First-principles data

According to r²SCAN+rVV10 on r²SCAN geometries, (100) cleavage with Mn replacing Mo atoms at the fracture plane in Mo (Im-3m, #229) (Γ_Mn = 2.52 nm⁻² (1 per 4 primitive 2D cells), cell charge q = 0, cleaved between atomic planes spaced by 1.58 Å) (remark: the same calculation in r2SCAN missed its lab check; r2SCAN probably overstates the clean faces' magnetism) has a change in the relaxed work of separation per Mn atom (its segregation energy from the crystal to the new surface, negative if it embrittles) of -1.33 eV and a relative change in the relaxed work of separation (from the pure crystal's) of -7.2 %.